First-principles data

crystal  case  method  remark  energy of the segregated solute minus that of the solute on a substitutional site in bulk RhAl [eV]
Ni substituting for Rh at the Σ5 (310)[001] symmetric tilt grain boundary in CsCl-type RhAl  substituting for Rh 2.1 Å from the boundary plane, one solute atom per 0.84 nm²  r2SCAN  not checked against measurements  -0.18